First-principles data

PET-OMat-S (machine-learned potential) run on BVC2 [P3m1] finished: lowest optical phonon at the zone centre (negative if imaginary) = -78.85 cm⁻¹
PET-MAD-S 1.6 (machine-learned potential) run on Ti4C3N [#221] finished: lowest optical phonon at the zone centre (negative if imaginary) = 252.7 cm⁻¹
DFT (LDA) run on cubic SrF2 [Fm-3m] finished: lowest optical phonon at the zone centre (negative if imaginary) = 237.0 cm⁻¹, mean electronic relative permittivity = 2.328, long-wavelength refractive index (mean over directions) = 1.526, birefringence (extraordinary less ordinary index) = 0.000; vs experiment: electronic permittivity 2.08 (square of refractive index, labelled sodium D line), refractive index 1.442 (at 589 nm, 298 K)
PET-OMat-S (machine-learned potential) run on Co3NiNb2 [#194] finished: lowest optical phonon at the zone centre (negative if imaginary) = -43.67 cm⁻¹